Calculated properties

| Crystal | Symmetry | Method | Electron effective mass [m_e] |
|---|---|---|---|
| Tl3RuCl7 | Cm | r2SCAN+rVV10 | 9.40 |
| Cl6InMgU | P-31c | r2SCAN+U | 4.10 |
| Al19CrO30 | P1 | r2SCAN+U | 20.00 |
| Cs2F4O2Os | I4/mmm | r2SCAN | 5.90 |